compound	symmetry	case	functional	remark	volume [Å³/atom]
MgTa2C	P63/mmc, #194	-	revTPSS	-	16
LaScGa2	P4/mmm, #123	uniaxial [001] strain of -1%	HISS	-	22
Rb3ICl2F6	C2/m, #12	-	vdW-DF2	doubtful: it relaxed to a cell whose proportions differ from the given one's by over 8%	28
BeZnS2	Pmc21, #26	-	GGA-PBEsol	-	17